Calculated properties

formula & case & theory & remark & initial-state contribution to the Zn 1s binding energy shift from the average over Zn atoms in the defect-free film [eV] & initial-state Zn 1s core-level binding energy shift relative to the same atom in the defect-free structure [eV] \\
\hline
low-density amorphous InGaZnO4 (5.53 g/cm³) & Zn atom (neighbours O at 1.94, 1.94 and 2.09 Å; H at 1.62 Å; nearest metal Zn at 2.85 Å; 1.62 Å from the defect) at interstitial H (charge -1; as H on metal; nearest metals Zn at 1.6 Å, Zn at 1.7 Å, In at 3.2 Å, In at 3.4 Å and Zn at 3.4 Å) & DFT (r2SCAN) & not checked against measurements; a learned potential made the glass; usually not the lowest form at this charge; without the cell's charged background, about 0.2 eV higher per unit of positive charge; with the core hole its sign may differ & 0.61 & 0.73 \\